First-principles data

PBE0-D3(BJ)/SMD//B3LYP-D4 run on aqueous oxidation of the Si-H bond in SiF3-H by H2O2 with HF, 3 further explicit waters, etchant at 1 mol/L, its parts already together, multistep oxidation (remark: this method missed its lab check; the change with temperature is unreliable) finished: log10 of the Eyring rate per bond in s⁻¹ (80 °C, 1 mol/L of preassociated etchant) = 2.2